Simulation summary

compound  symmetry  method  remark  maximum local moment m_max [μ_B]  saturation magnetization [T]  spin polarization ratio at the Fermi energy (absolute value) [%]  ferromagnetic stabilization energy relative to the lowest competing magnetic order [meV per magnetic atom]
tetragonal CaCu₄O₃  No. 139  r2SCAN  the magnetic order is undecided  0.17  0.00  0.00  -1
monoclinic CEuNi₃Sm₄  No. 12  r2SCAN  4f moments left out; the magnetic order is undecided  7.36  0.45  14  1